[r²SCAN-D4/SMD//B3LYP-D4] aqueous-phase rupture of the Sn–O linkage by HF in a tin-oxo photoresist modeled as the cluster Sn(CH₃)₂(OH)-OSn(OH)₂CH₃, 3 extra explicit H2O, [etchant] = 1 M, incoming ligand coordinates to the metal first (remark: this method missed its lab check; the metal has fewer neighbors than in many solids, so may react far more easily than its film; the metal may hold too few waters; ωB97M-V's barriers on metals are below measured ones; forms with a further bridge, which can be much lower, were left out): overall free-energy barrier ΔG‡ (25 °C, largest climb from the reactants or any earlier minimum) = 31.5 kJ mol⁻¹, log10(k_Eyring/s⁻¹) per bond at 25 °C with 1 mol/L etchant = 7.3
[HSE06 ΔSCF on r²SCAN+rVV10 geometries] amorphous HfO2 with 6.7 OH per nm², Hf atom (in C6H16HfN2; bonded to 2 N, and to 3 O of the surface) of the adsorbed product of the step O-H* + O-Hf(NEtMe)3* → (O)2Hf(NEtMe)2* + HNEtMe (earlier: Hf(NEtMe)4 binds at O-H and loses NEtMe as HNEtMe), coverage 0.84 per nm² (remark: its lab check passed, but had no case like this; one small patch, and a learned potential made the glass; its calibration, in a metal, may not carry over; the product may have lower forms; less sure for a transition metal in a compound): BE(Hf 4f7/2) relative to E_vac of the surface prior to adsorption (single-line experimental calibration) = 20.18 eV
[optB88-vdW//rev-vdW-DF2] Ta(CH₃)₃Cl₂* → Ta(CH₃)₃Cl* + Cl* on Al-terminated Al₃Ta(110) with 7.2 Cl nm⁻² preadsorbed, slab cell with a surface area of 1.4 nm² (remark: the same calculation in rev-vdW-DF2 missed its lab check on clean surfaces' barriers; the surface itself rearranges; the layer rearranges into a lower form than its reference; the layer has a lower arrangement that the search missed; the barrier may be far too high, as the path may not begin at the reactant's lowest pose; counts from the reactant's rearranged layer; may include a further rebuilding of the surface; only an estimate, as no saddle converged): forward activation barrier from the adsorbed reactant = 1.88 eV
[HSE06 ΔSCF on r²SCAN+rVV10 geometries] bare (010) β-Ga₂O₃, surface Ga atom (bonded to 3 O, and to I of the adsorbate; 0.1 Å below the adsorbate-free surface's top heavy atom; one of 2 alike) beside reacted SiH2I2 (split into SiH2 (on O) and 2 × I (on Ga)), surface coverage 0.73 nm⁻² (remark: its lab check passed, but had no case like this; the surface is metastable, as it has a lower form; its calibration, in a metal, may not carry over; other products may be lower): BE(Ga 2p3/2) relative to E_vac of the surface prior to adsorption (single-line experimental calibration) = 1123.64 eV
[r²SCAN] amorphous Ga-Zn-O with Ga:Zn = 5:1, Ga atom (bonded to 4 O; 2.71 Å from the defect) at an O vacancy (charge +2; the missing O was bonded to 3 Ga; nearest metals Ga at 1.7 Å, Ga at 2.4 Å, Ga at 2.7 Å, Ga at 2.9 Å and Ga at 3.2 Å) (remark: not checked against measurements; a learned potential made the glass; without the cell's charged background, about 0.2 eV higher per unit of positive charge; with the core hole its sign may differ): initial-state Ga 1s core-level binding energy shift relative to the Ga average in the defect-free film = 0.14 eV, initial-state Ga 1s core-level shift (CLS) from the same atom's binding energy in the pristine structure = 0.29 eV
[HSE06 ΔSCF on r²SCAN geometries] amorphous In-Ga-Zn oxide (In:Ga:Zn = 1:3:2), O atom (neighbours Ga at 1.84 Å (which has 4 O), Zn at 1.93 Å (4 O), In at 2.15 Å (5 O)), defect-free, quenched sample 6 (remark: not checked against measurements; a learned potential made the glass): oxygen 1s core-level binding energy minus its mean value in the film without defects = -0.46 eV
[HSE06 on r²SCAN+rVV10 geometries] antipolar HfO₂ (Pbca) with Y at 12.5% of cation sites and 3.12% of O sites left vacant for charge compensation, dopants filling neighbouring cation planes sequentially, planes normal to b of the polar phase, supercell of Hf₂₈Y₄O₆₂, σij = 0 for all components (remark: not checked against measurements): calculated band gap Eg (counting any defect levels) = 5.57 eV
[GGA-PBEsol] hydroxylated hexagonal La2O3(0001), with 10.0 OH per nm², band of the Si-O stretch of O bonded to three La and Si (mixed with the symmetric La-O stretch of O bonded to three La and Si; one mode per cell) at the reacting site after the step O-H* + SiMe3(NMe2) → O-SiMe3* + HNMe2, 1.2 nm² cell (remark: not checked against measurements; one of several forms of this termination; the product may have lower forms; rough, from few k-points): in-plane IR intensity per cell (x + y) = 44 km/mol
[HSE06 on r²SCAN+rVV10 geometries] Be-doped polar orthorhombic HfO₂ (Pca2₁) with Be on 3.12% of cation sites and charge-compensating vacancies on 1.56% of O sites, (001) thin film, in-plane biaxial strain -2%, one Hf₃₁BeO₆₃ quasirandom supercell, homogeneous ferroelectric switching along the polar/spacer layer-exchange path: calculated band gap Eg (at the transition state) = 5.98 eV
[BEEF-vdW on rescaled rev-vdW-DF2 geometries] I substituting for one Ni atom in the outermost layer of the ferromagnetic Ni(100) surface, I moves off-site on relaxation (remark: the same calculation in rev-vdW-DF2 missed its lab check on pure metals; metastable, as the impurity lies lower away from the site): substitution energy with I referenced to HI(g) − ½ H₂(g) and Ni to ferromagnetic bulk Ni = -1.51 eV, segregation energy E_seg with respect to the same type of site at a depth of 5.2 Å (negative if this site is favoured) = -3.74 eV
[r²SCAN] amorphous In-Ga-Zn-O (In:Ga:Zn = 2:3:1), In atom (bonded to 6 O at 2.08 to 2.30 Å), sample 5, generated by quenching, no defect introduced (remark: such values missed their lab check, which had only other elements; a learned potential made the glass; the sign means little, as η is near 1): C_Q (e²qQ/h) of ¹¹⁵In = -257 MHz, ηQ = 0.90
[harmonic transition-state theory on RPBE//rev-vdW-DF2] splitting of surface-bound HCOOH into surface-bound COOH and one hydrogen adatom on iridium (211) precovered with methylcyclopentadienyl at an areal density of 1.6 nm⁻², slab cell with a surface area of 1.82 nm²: log10 of the forward rate coefficient in s⁻¹ at 200 °C = 11.1, log10 of the forward rate coefficient in s⁻¹ at 300 °C = 11.3, log10 of the forward rate coefficient in s⁻¹ at 400 °C = 11.5, log10 of the backward rate constant in site⁻¹ s⁻¹ at 300 °C and unit coverages = 1.8